{"compound": "Ni7Pd5", "space_group": "C2/m, #12", "method": "MACE-MPA-0 (machine-learned potential)", "K_0 [GPa]": 178}
{"compound": "HgAg2SiSe3Te", "space_group": "Cm, #8", "method": "PET-OMAD-S (machine-learned potential)", "K_0 [GPa]": 46}
{"compound": "Sc3NiZn2", "space_group": "P4/mmm", "method": "PBEsol", "K_0 [GPa]": 93}
{"compound": "FeHf6As2", "space_group": "P-62m, #189", "method": "r2SCAN", "K_0 [GPa]": 145}
{"compound": "tetragonal antiperovskite Li2HOCl", "method": "rVV10", "K_0 [GPa]": 30}
{"compound": "Be2AsN3", "space_group": "Cmc21", "method": "PET-OMat-S (machine-learned potential)", "K_0 [GPa]": 186}
{"compound": "Mg2SrI6", "space_group": "C2/m, #12", "method": "SevenNet-l3i5+D3(BJ) (machine-learned potential)", "K_0 [GPa]": 15}
{"compound": "Zn2Ni2SrBaGe4", "space_group": "C222, #21", "method": "r2SCAN", "K_0 [GPa]": 69}
{"compound": "W3Ta5", "space_group": "Im-3m, #229", "method": "r2SCAN", "K_0 [GPa]": 244}
{"compound": "Ga5AlSr4", "space_group": "Amm2, #38", "method": "PBEsol", "K_0 [GPa]": 39}
{"compound": "SnAl2Sr3O9", "space_group": "P-3m1, #164", "method": "MACE-MPA-0 (machine-learned potential)", "K_0 [GPa]": 153}
{"compound": "Sn2Fe3Mn3", "space_group": "Pm, #6", "method": "PET-OMat-S (machine-learned potential)", "K_0 [GPa]": 84}
{"compound": "In12AgMg3", "space_group": "P4/mmm, #123", "method": "PET-MAD-S 1.6 (machine-learned potential)", "K_0 [GPa]": 44}
{"compound": "WCo3Al2", "space_group": "P4/mmm", "method": "EAM (force field)", "remark": "doubtful: it relaxed to a cell whose proportions differ from the given one's by over 8%", "K_0 [GPa]": 122}
{"compound": "CoPt3Ni3", "space_group": "R3m", "method": "PET-OMat-S (machine-learned potential)", "K_0 [GPa]": 214}
{"compound": "AuInTe2", "space_group": "P21", "method": "PBEsol", "K_0 [GPa]": 41}
{"compound": "AlGaNP", "space_group": "P3m1, #156", "method": "PET-OMat-S (machine-learned potential)", "K_0 [GPa]": 99}
{"compound": "Ge13Si", "space_group": "R3, #146", "method": "PBEsol", "K_0 [GPa]": 70}
{"compound": "Al3In2P2As3", "space_group": "Imm2, #44", "method": "PBEsol", "K_0 [GPa]": 70}
{"compound": "InGaAl4P2Sb4", "space_group": "Cm", "method": "PBEsol", "K_0 [GPa]": 59}
{"compound": "Al2AgPd6", "space_group": "Fmmm, #69", "method": "r2SCAN", "K_0 [GPa]": 164}
{"compound": "SnNbTa", "space_group": "I4mm, #107", "method": "PBEsol", "K_0 [GPa]": 172}
{"compound": "ZnMg5GeO8", "space_group": "Immm, #71", "method": "PBEsol", "K_0 [GPa]": 148}
{"compound": "Ru2Co4NiPtAl8", "space_group": "I4/mmm", "method": "PET-OMat-S (machine-learned potential)", "K_0 [GPa]": 178}